DFT results

| Crystal | Space group | Method | Result |
|---|---|---|---|
| Li$_7$NbO$_6$ | No. 146 | DFT (PBEsol) | volume 9 Å³/atom |
| AuMnC$_2$O$_6$ | No. 148 | DFT (LDA) | density of states within about 0.2 eV of the Fermi level 0.401 states/eV per atom; spin polarisation near the Fermi level 99.99 %; largest spin moment on one atom 3.648 μB |